DFT results

| formula | space group | case | method | remark | magnetic moment [μB per atom] |
|---|---|---|---|---|---|
| L12 CrNi3 | Pm-3m | - | rev-vdW-DF2 | - | 0.5 |
| CoF6Sn(10-10) slab | R-3 | film thickness 6.0 Å | DFT-PBEsol | - | 0.4 |
| GaNTi6 | - | film with its surfaces parallel to the (11-20) planes, approximately 12 Å thick, indexed in the ordered unit cell, with Sn on the outermost Ti sites | DFT-PBEsol | - | 0.1 |
| K2NiO2(110) slab | I4/mmm | film thickness 5.5 Å | DFT-PBEsol | - | 0.4 |
| Ca2MnN3 | P-1 | - | hybrid DFT (HSE06) | - | 0.2 |
| FeS6Ta2 | C2/m | free-standing 2D crystal, 2L | rVV10 | - | 0.2 |
| Mo2S8SnV | Imm2 | - | r2SCAN+D3(BJ) | - | 0.1 |
| CuF6NiSr(100) slab | C2 | film thickness 8.1 Å | HLE16 | - | 0.3 |
| MnPt7Ge2 | I4/mmm | (100) surface, 5.9 Å film | DFT (r2SCAN) | - | 0.4 |
| Fe4Pt2Pd2Ni | C2/m | - | hybrid DFT (HSE06) | - | 1.7 |
| Au2CuTi | P4/mmm | - | DFT (LDA) | - | 0.0 |
| FeZn2 | I41/amd | - | DFT-PBEsol | - | 0.7 |
| O2Tb2Te(101) slab | I4/mmm | film thickness 3.7 Å | hybrid DFT (HSE06) | - | 2.4 |
| CuGdIn(10-10) slab | P-62m | film thickness 19.2 Å | DFT (r2SCAN) | - | 2.6 |
| Zr2Fe3Si | P63/mmc | (10-10) surface, 4.3 Å film | r2SCAN+rVV10 | - | 0.9 |
| As2CoO6 | P-31m | - | hybrid DFT (HSE06) | not the ground state | 0.3 |
| CoGaPtSc(110) slab | F-43m | film thickness 8.7 Å | DFT (r2SCAN) | - | 0.3 |
| BiMnPd6 | P4/mmm | - | TASK | - | 0.6 |
| Co4Ga2NbTa | P4/mmm | - | WC | - | 0.5 |
| MnFeSn4 | I422 | (100) surface, 9.7 Å film | DFT-PBEsol | - | 0.7 |
| Ni8Ti(100) slab | I4/mmm | film thickness 3.7 Å | DFT-PBEsol | - | 0.5 |
| CoZnSn | - | (100) film, about 10 Å thick (on the ordered crystal's own axes), with Mn for the outermost Co | DFT-PBEsol | - | 0.5 |
| Br2Cl4Cs2V | I4/mmm | - | hybrid DFT (HSE06) | - | 0.1 |
| Ba2CoN2(010) slab | C2/m | film thickness 5.6 Å | HISS | - | 0.6 |
| Ni2Si2Sm | I4/mmm | - | r2SCAN+SOC | - | 1.2 |
| Li3Ni2O6Sb(010) slab | C2/m | film thickness 4.5 Å | HISS | - | 0.3 |
| Br4KOOs | C2/m | free-standing 2D crystal, 2L | DFT (LDA) | doubtful | 0.0 |
| In6Sc5Ti(001) slab | Immm | film thickness 19.9 Å | hybrid DFT (HSE06) | - | 0.3 |
| Nb5Cr4Fe | P4/mmm | (101) surface, 9.0 Å film | hybrid DFT (HSE06) | - | 0.8 |
| Fe6Ni4Pd3Pt | P1 | - | DFT (r2SCAN) | - | 1.6 |
| BrEu2P | R-3m | - | MS-PBEl | - | 3.5 |
| U2PN2 | P-3m1 | (10-11) surface, 5.8 Å film | optPBE-vdW | - | 0.6 |